Calculated properties

hybrid DFT (HSE06) gives a (11-20)-oriented surface of Cd4SnS4Se (space group R3m) (3.9 Å film) (remark: doubtful: it includes the strain energy of another functional's geometry) a surface energy of 0.15 J/m2.

hybrid DFT (HSE06) predicts that a (110)-oriented surface of Ag2HgGeS2Te2 (space group Fmm2) (6.0 Å film) (remark: doubtful: it includes the strain energy of another functional's geometry) has a surface energy of 0.17 J/m2.

DFT-PBEsol predicts that the (110) surface of NbVMn2 (space group P4/mmm) (6.2 Å film) (remark: doubtful) has a surface energy of 2.98 J/m2.

DFT (r2SCAN) gives a (110)-oriented surface of BeCd2O3 (space group Cmc2_1) (15.0 Å film) a surface energy of 1.92 J/m2.

PET-OMat-S (machine-learned potential) predicts that the (010) surface of CoPTe (space group P21/c) (11.5 Å film) has a surface energy of 0.83 J/m2.

DFT-PBEsol predicts that a (100)-oriented surface of Zn6S5Se (space group C2) (11.5 Å film) has a surface energy of 0.53 J/m2.

PET-OMat-S (machine-learned potential) predicts that a (010)-oriented surface of Sc2IrCoGa4 (space group Amm2) (6.1 Å film) has a surface energy of 1.44 J/m2.

DFT-PBEsol gives a (11-20)-oriented surface of ordered CaAuAs0.5Sb0.5 (space group P3m1) (4.5 Å film) a surface energy of 0.79 J/m2.